Calculated properties

HISS gives near-interface C_O in an a-HfO<sub>2</sub>/a-InGa<sub>3</sub>Zn<sub>2</sub>O<sub>8</sub> stack (within non-crystalline InGa<sub>3</sub>Zn<sub>2</sub>O<sub>8</sub>, 6.8 Å from interface no. 2) (remark: one site in one model; the glass itself may hold the carrier; the defect moves or rebonds away from this site; includes a wider rearrangement of the stack; an unsure charge correction; the same calculation in HSE06 missed its lab check) an ε(+6/-2) − E<sub>VBM</sub>, a-InGa<sub>3</sub>Zn<sub>2</sub>O<sub>8</sub> of 3.58 eV.
HISS predicts that an O vacancy with 2 neighboring O replaced by 2 N, near the a-Al<sub>2</sub>O<sub>3</sub>/a-InGa<sub>3</sub>Zn<sub>2</sub>O<sub>8</sub> interface (within non-crystalline InGa<sub>3</sub>Zn<sub>2</sub>O<sub>8</sub>, 0.3 Å from interface no. 1) (remark: one site in one model; a metastable level in HSE06; involves a charge at which two N have bonded as N2 or its anion; the defect moves or rebonds away from this site; includes a wider rearrangement of the stack; an unsure charge correction; the same calculation in HSE06 missed its lab check) has an ε(+6/+5) − E<sub>VBM</sub>, a-InGa<sub>3</sub>Zn<sub>2</sub>O<sub>8</sub> of 2.36 eV.